Computed values

Q: What does v2-sregTM give for La5Sb3Br (P63/mcm)?
A: The density of states within about 0.4 eV of the Fermi level is 0.758 states/eV per atom.

Task: estimate the r²SCAN result for Nb$_{6}$Al$_{7}$ (R$\bar{3}$m).
Answer: density of states within about 0.4 eV of the Fermi level 0.568 states/eV per atom

Q: What does HSEsol give for the point defect Rh$_{\mathrm{Sn}}$ in gray tin (Sn) (1-in-32 replacement)?
A: The density of states within about 0.4 eV of the Fermi level is 0.189 states/eV per atom.

Task: estimate the SCAN result for Mg4Pt2PdAu (R-3m).
Answer: density of states within about 0.4 eV of the Fermi level 0.316 states/eV per atom

Task: estimate the r2SCAN+D3(BJ) result for RhSb3S8 (R-3m).
Answer: density of states within about 0.4 eV of the Fermi level 0.409 states/eV per atom

Task: estimate the r²SCAN result for La$_{2}$CoSi$_{2}$ (C2/m).
Answer: density of states within about 0.4 eV of the Fermi level 0.764 states/eV per atom

Q: What does rVV10 give for the point defect Va$_{\mathrm{Se}}^{×}$ (site 1 of 3) in TiSn$_{3}$S$_{5}$Se$_{3}$ (P1) (24-atom simulation cell)?
A: The density of states within about 0.4 eV of the Fermi level is 0.200 states/eV per atom.

Task: estimate the r²SCAN result for CrIrPt$_{2}$ (P4/mmm).
Answer: density of states within about 0.4 eV of the Fermi level 0.990 states/eV per atom, spin polarisation near the Fermi level 48.09 % and largest spin moment on one atom 2.956 μB

Task: estimate the HSE06 result for the point defect Pt$_{\mathrm{Cu}}$ in Ti$_{3}$Cu$_{2}$Al (P4/mmm) (1-in-8 replacement).
Answer: density of states within about 0.4 eV of the Fermi level 0.756 states/eV per atom

Q: What does r²SCAN give for the point defect Pt$_{\mathrm{Bi}}^{×}$ in Pt$_{5}$SiBi (P4/mmm) (28-atom simulation cell) (remark: doubtful: the average over energy may be far from the value at the Fermi level itself, and can even change the other way)?
A: The density of states within about 0.4 eV of the Fermi level is 0.453 states/eV per atom.

Task: estimate the TASK result for the point defect I$_{\mathrm{S}}$ in Sc$_{4}$PSe$_{2}$S (P2/m) (1-in-4 replacement).
Answer: density of states within about 0.4 eV of the Fermi level 0.459 states/eV per atom

Task: estimate the r²SCAN result for In$_{5}$Ga$_{2}$Te$_{5}$Se$_{2}$ (P1).
Answer: density of states within about 0.4 eV of the Fermi level 0.383 states/eV per atom